First-principles data

With rev-vdW-DF2, we obtain for the band of the O-H stretch of hydrogen-bonded OH bonded to Si (mixed with the O-H stretch of hydrogen-bonded OH bonded to Ge; the lower in wavenumber of 2 such; one mode per cell) at the reacting site before the step Ge-O-H* + HfCl4 → Ge-O-HfCl3* + HCl (earlier: GeCl4 binds at O-H and loses Cl as HCl, then H2O replaces the grafted group's Cl with OH, releasing HCl (three times)) on hydroxylated (101) face of α-cristobalite SiO$_2$ with 4.9 OH nm⁻² present as single silanols (cell covering 1.6 square nanometres) a d$_{avg}$ of the bonds involved in the stretching mode of 0.993 Å. Calculations on a B-on-N antisite in boron nitride (F$\bar{4}$3m) (charge +1, spin 1/2, about Cs symmetry, nucleus: N with 4 B at 1.52 to 1.58 Å, 2.64 Å from the atom with the most spin, mean of 2 alike) with r2SCAN on HSE06 geometries (remark: the ground state is unsure; the sign means little, as η is near 1) yield an e²Qq/h (¹⁴N) of 0.27 MHz. Calculations on interstitial Fe next to substitutional Zn in diamond cubic silicon (lowest-energy configuration for each charge state) with DFT (r2SCAN) yield a lowest eigenvalue of the elastic dipole tensor in charge state 0 (positive for lattice expansion) of 1.3 eV, an intermediate eigenvalue of the elastic dipole tensor in charge state 0 (positive for lattice expansion) of 2.6 eV and a highest principal component of the elastic dipole tensor, P$_{max}$ (charge state 0, positive for expansion of the host) of 5.1 eV. With DFT (LDA), we obtain for 2L MoSSe (SeMoS–SMoSe, AbA BcB stacking) (with -2% biaxial strain applied, stacking notation starts at the bottom, capitals mark anions) (remark: not checked against measurements) a spacing of the atomic planes bounding the van der Waals gap of 2.880 Å, a ΔV (top vacuum − bottom vacuum) of -93.2 mV, an in-plane rigid-layer mode frequency of 22.9 1/cm, a LB mode frequency (rigid-layer approximation) of 33.7 1/cm, a VB splitting at K (top two bands) of 97 meV and an avg. ESP at upper-layer atoms minus avg. ESP at lower-layer atoms of -89.9 mV. With r2SCAN-D4/SMD//B3LYP-D4, we obtain for the aqueous cleavage of the Sn-O bond of Sn(OH)3-OIn(OH)2(H2O) (a cluster model of an oxide of In, Ga, Zn or Sn, such as IGZO or ITO) by HF with H3O⁺ (via initial addition of the incoming ligand to the metal, 1 M etchant as a preformed complex, 3 added explicit waters) (remark: this method missed its lab check; in ωB97M-V/SMD it lies below a neighboring minimum, so is no barrier from that side; includes the metal's uptake of water; the metal may hold too few waters; forms with a further bridge, which can be much lower, were left out) a ΔG(separated reactants → TS2) at 25 °C with 2 H transfers in TS2 of -147.3 kJ mol⁻¹. With HISS, we obtain for a-In-Si-Zn-O (In:Si:Zn = 3:1:2) containing an H_i defect (remark: a learned potential made the glass; not checked against measurements; in r2SCAN it would probably ionise first at some sites) a lowest single-hop barrier, standard deviation over sites (q = -1, H moves among the metals) of 0.53 eV. Calculations on the reaction Si3H8* + F* → SiH3SiH2SiH2* + HF* on Si-terminated tetragonal WSi2(112) precovered with 14.5 F per nm² (1.24 nm² cell) with harmonic transition-state theory on r2SCAN+rVV10//rev-vdW-DF2 (remark: the same calculation in rev-vdW-DF2 missed its lab check on clean surfaces' barriers; the surface itself rearranges; the layer rearranges into a lower form than its reference; the layer has a lower arrangement that the search missed; may include a further rebuilding of the surface) yield a log₁₀(k$_1$/s⁻¹), forward step, per site with θ = 1 for each adsorbed reactant, T = 200 °C of -8.8, a log₁₀(k$_1$/s⁻¹), forward step, per site with θ = 1 for each adsorbed reactant, T = 300 °C of -5.2 and a log₁₀(k$_1$/s⁻¹), forward step, per site with θ = 1 for each adsorbed reactant, T = 400 °C of -2.6. With RPBE//rev-vdW-DF2, we obtain for the reaction SiH$_3$Cl* → SiH$_3$* + Cl* on Si-terminated CoSi$_2$(111) precovered with 3.4 acac per nm² (1.49 nm² cell, acac: acetylacetonate) (remark: the layer has a lower arrangement that the search missed; the surface itself rearranges; the layer rearranges into a higher form than its reference, and a lower one may exist; only an estimate, as no saddle converged; the clean surface's cell may differ in width; it binds differently on the clean surface) a change in transition-state energy from the clean surface, with both energies relative to the gas of 0.54 eV. With one-shot HSE06 on r2SCAN+rVV10 orbitals and geometries, we obtain for a free-standing (10-10) film of 6 cation layers cut from wurtzite (P63mc) ZnO (2×1 cell, bare, doped with 1 Mg for Zn per 34 Å² cell, dopants in the middle layers) (remark: not checked against measurements; the k-mesh can miss a band edge) an ionisation energy (mean of both faces) of 7.00 eV, a mean of the top- and bottom-surface EAs of 4.46 eV and a calculated energy band gap (counting any surface states) of 2.53 eV. With DD-PBE0 on HSE06 geometries, we obtain for Ge on Hf's site in HfSiO4 (I41/amd) (charge +1, spin 1/2, about C1 symmetry, nucleus: O with 1 Si at 1.61 Å and 2 Hf at 2.11 to 2.24 Å, 2.61 Å from the atom with the most spin) a ¹⁷O Fermi contact term of -2.72 MHz, an anisotropic ¹⁷O hyperfine coupling constant b (A∥ = a + 2b) of -7.49 MHz, a C$_Q$(¹⁷O) of -2.34 MHz and a Voronoi spin population of the atom of 0.040 electrons. Calculations on a vacancy on the Se sublattice next to a Li substitutional on Zn in zincblende zinc selenide (charge state -1, C_3v symmetry) with DFT (r2SCAN) (remark: the structure may be metastable in r2SCAN) yield an average distance between the defect Li and its 3 neighbouring Se atoms in a supercell of 64 lattice sites sampled at a single k-point of 2.481 Å and a total magnetic moment (spin contribution) of 0 Bohr magnetons. Calculations on vacancy-mediated migration of Rh in titanium monosilicide (Pnma) (on the Si site, paired with a V_Si, axes b < c < a) with RPBE on r2SCAN geometries (remark: not checked against measurements) yield a solute–vacancy binding enthalpy at 0 K (positive when the pair is bound) of 0.27 eV. Calculations on a Sc substitutional on Hf next to a S substitutional on O in baddeleyite-type hafnia (lowest-energy configuration for each charge state) with DFT (r2SCAN) (remark: not checked against measurements) yield a lowest principal elastic dipole moment at charge +1 and E$_F$ = E$_v$ (positive sign: defect expands the lattice) of 3.1 eV, an intermediate principal value of the elastic dipole tensor (positive = expansive) for charge state +1, Fermi level at the VBM of 11.0 eV and a P$_{max}$(q = +1, E$_F$ = E$_{VBM}$), largest eigenvalue of the elastic dipole tensor (positive = expansion) of 14.8 eV. Calculations on the reaction N-H* + ZrCl4 → N-ZrCl3* + HCl (first ligand exchange) on AlN(10$\bar{1}$0) slab whose top Al atoms each carry one NH$_2$ and whose top N atoms each carry one H (calculated in a cell of 0.93 square nanometers) with HSE06-D3(BJ)//r2SCAN+rVV10 (remark: not checked against measurements) yield an E$_{ads}$ before reaction (negative = bound) of -2.36 eV. Calculations on interstitial Mg in Zn$_4$SeS$_3$ (P$\bar{4}$3m) (ordered alloy, elemental reference states for all atomic chemical potentials) with hybrid DFT (HSE06) (remark: a lower state may be missing; not checked against measurements) yield a defect formation energy with E$_F$ halfway between the VBM and CBM of 0.70 eV, a preferred defect charge q with the electron chemical potential at mid-gap of 2 e and a defect formation energy at the valence band maximum (q = +2) of -2.34 eV. With r2SCAN+rVV10, we obtain for the reaction ZnEt* → Zn* + Et* (further dissociation; following ZnEt2 → ZnEt* + Et*; the grafted Zn is bonded to one Ge of the surface) on bare Ge(100)-p(2×2), buckled-dimer reconstruction (cell cross-section 1.28 nm² parallel to the surface) (remark: not checked against measurements) an energy change of the reaction of -0.46 eV. Calculations on Ti–O bond cleavage in Ti(OH)$_3$-OTi(OH)$_3$ (a cluster model of TiO$_2$) by F⁻ in aqueous solution (microsolvated by 2 extra waters, 1 mol/L etchant, metal binds the entering ligand first) with LC-ωPBE-D3(BJ)/SMD//B3LYP-D4 (remark: this method missed its lab check; the metal has fewer neighbors than in many solids, so may react far more easily than its film; the metal may hold too few waters; ωB97M-V's barriers on metals are below measured ones; forms with a further bridge, which can be much lower, were left out) yield a Gibbs free energy barrier at 25 °C (largest rise from the reactants or any preceding minimum) of 40.9 kJ mol⁻¹ and a log10 k (Eyring, per bond, k in s⁻¹, 25 °C, 1 M etchant) of 5.6. With r2SCAN with HSE06 band edges, we obtain for an Er substitutional on Nb in ferroelectric lithium niobate (R3c) (remark: the host's gap is unsure; the carriers probably lie mostly on the host's atoms; 4f levels left out) a transition level (2-/0) above E$_v$ of 1.40 eV and a transition level (2-/0) below E$_c$ of 3.63 eV. Calculations on the aqueous cleavage of the Si-H bond of SiH-H on an edge of a ten-atom cage cut from silicon and capped with H, as on a (100) face (a cluster model of silicon) by HF2⁻ with NH4⁺ (microsolvated by 3 additional H2O, c(preassociated etchant) = 1 mol/L, associative path) with ωB97M-V/C-PCM//B3LYP-D4 (remark: this method missed its lab check) yield a Gibbs free energy of the reactant complex relative to the separated reactants at 25 °C of 46.0 kJ mol⁻¹, a Gibbs free energy of the first transition state (Si-F bond formation and 2 H transfers) relative to the separated reactants at 25 °C of 84.6 kJ mol⁻¹, a G(adduct intermediate) − G(separated reactants) at 25 °C of 70.1 kJ mol⁻¹, a G(TS2) − G(separated reactants) for the Si–H bond-breaking and H-transfer step at 25 °C of 90.6 kJ mol⁻¹ and a Gibbs energy ΔG of the post-reactive complex relative to the reactants at infinite separation (25 °C) of -5.5 kJ mol⁻¹. With r2SCAN+rVV10//rev-vdW-DF2, we obtain for the reaction Mo((CH3)3CN)2(N(CH3)2)2* → Mo((CH3)3CN)2(CH3NCH2)(N(CH3)2)* + H* on Si-terminated Mo3Si(110) (remark: this method puts whole depositions too far uphill) a reaction energy with each species adsorbed separately of 0.53 eV. Calculations on a Mo substitutional on Al in ScAl (Pm$\bar{3}$m) with optB86b-vdW on r2SCAN geometries (remark: not checked against measurements) yield a defect formation energy of dissolved Mo, chemical potentials fixed by bulk Mo and bulk Al of 0.14 eV. With PBEsol on HSE06 geometries, we obtain for interstitial H next to a W substitutional on Hf in HZO (Pc) (polar orthorhombic phase, Hf and Zr in alternate (001) planes, charge -2, spin 1/2, about C1 symmetry, nucleus: Hf with 7 O at 2.03 to 2.31 Å, 3.83 Å from the atom with the most spin) (remark: hardly checked against measurements for such a metal; the isotropic part lacks core polarization) an A$_{iso}$(¹⁷⁷Hf) of 3.36 MHz and an axial part (A∥ − A$_{iso}$)/2 of the ¹⁷⁷Hf hyperfine tensor of 0.17 MHz. With DFT (r2SCAN), we obtain for the Co_Cu–S_Cu defect pair in copper (Fm$\bar{3}$m) (108-site cell, d$_{pair}$ = 2.36 Å, site-to-site distance 2.53 Å, 4 host neighbors in common) a change in relaxation volume upon pair formation of -0.5 Å³, a max. displacement of a matrix atom of 0.06 Å, a Bader charge on Co of 0.23 e, a nearest Co–Cu separation of 2.53 Å, an off-centre shift of cobalt relative to its lattice site of 0.01 Å and a Bader charge on S of -0.76 e. With RPBE ΔSCF on r2SCAN+rVV10 geometries, we obtain for a Zn atom (in C2H5Zn; bonded to C, and to 3 Pt of the surface) of the adsorbed product of the step ZnEt2 → ZnEt* + Et* on clean Pt(111) (0.94 nm⁻² coverage) (remark: its lab check passed, but had no case like this; the program warned about the relaxation's electronic state; its calibration, in a metal, may not carry over; the product may have lower forms) a Zn 2p3/2 binding energy (referenced to the Fermi level, calibrated to one measured line) of 1020.67 eV.